At the MS-PBEl level, Ti₂In (space group Cmcm) shows a heat of formation of -0.20 eV/atom.
According to LAK, Ba2Au (space group Amm2) (remark: doubtful: it includes the strain energy of another functional's geometry) has a heat of formation of -0.59 eV/atom.
At the r2SCAN+D3(BJ) level, HfSnPt2Se8 (space group P2/m) shows a heat of formation of -0.68 eV/atom.
According to HSE06 hybrid DFT, CsK₂ScP₂O₈ (space group P-3m1) has a heat of formation of -2.67 eV/atom.